First-principles data

We ran r2SCAN+rVV10 on TlLuGeTe3 (P21/m) and found that its volume per atom is 32.9 Å^3/atom.

When NpH2F4 (P2/m) is calculated with r2SCAN+rVV10 shifted to the HSE06 gap, the refractive index n for 589 nm light polarised at 3° to the c axis is 1.47, the nb(589 nm) is 1.54 and the refractive index (589 nm, nearly ⊥ bc plane) is 1.55.